{"formula": "bilayer of GaSe-type GaInS2 (S-Ga-In-S from the bottom) on SnS2 sliding from AbC AbbA to AbC BccB stacking", "case": "sites lettered from the bottom, anions in capitals, strained to a common lattice", "xc": "HSE06-D3(BJ) on r2SCAN+rVV10 geometries", "remark": "not checked against measurements", "shift in the vacuum electrostatic potential step, Δ(V_above − V_below) [mV]": 3.5, "switchable 2D polarization (half the absolute change in out-of-plane dipole moment per unit area) [pC/m]": 0.015}
{"formula": "antiparallel PbCl₂ bilayer (CdI₂ structure type) for the AbC AcB-to-AbC BaC sliding transition", "case": "sites lettered from the bottom, anions in capitals", "xc": "HSE06-D3(BJ) on r2SCAN+rVV10 geometries", "remark": "not checked against measurements", "shift in the vacuum electrostatic potential step, Δ(V_above − V_below) [mV]": 201.1, "switchable 2D polarization (half the absolute change in out-of-plane dipole moment per unit area) [pC/m]": 0.890}
{"formula": "bilayer of H-WSeTe (Se-W-Te from the bottom) sliding from AbA BaB to AbA CbC stacking", "case": "sites lettered from the bottom, anions in capitals", "xc": "HSE06-D3(BJ) on r2SCAN+rVV10 geometries", "remark": "not checked against measurements", "shift in the vacuum electrostatic potential step, Δ(V_above − V_below) [mV]": -36.6, "switchable 2D polarization (half the absolute change in out-of-plane dipole moment per unit area) [pC/m]": 0.162}
{"formula": "antiparallel bilayer of CdI2-type ZnCl2 on PtS2 sliding from AbC AcB to AbC BaC stacking", "case": "sites lettered from the bottom, anions in capitals, strained to a common lattice", "xc": "HSE06-D3(BJ) on r2SCAN+rVV10 geometries", "remark": "not checked against measurements", "shift in the vacuum electrostatic potential step, Δ(V_above − V_below) [mV]": -48.8, "switchable 2D polarization (half the absolute change in out-of-plane dipole moment per unit area) [pC/m]": 0.216}
{"formula": "bilayer of α-In₂Se₃-type In₂S₃ (fourfold side down) on α-In₂Se₃-type In₂S₃ (fourfold side up) sliding from AcBbA BcCaB to AcBbA CaAbC stacking", "case": "under a vertical pressure of 4 GPa, sites lettered from the bottom, anions in capitals", "xc": "HSE06-D3(BJ) on r2SCAN+rVV10 geometries", "remark": "not checked against measurements; a layer's own planes slip at some shifts, so it may keep its form only by symmetry", "shift in the vacuum electrostatic potential step, Δ(V_above − V_below) [mV]": -87.7, "switchable 2D polarization (half the absolute change in out-of-plane dipole moment per unit area) [pC/m]": 0.388}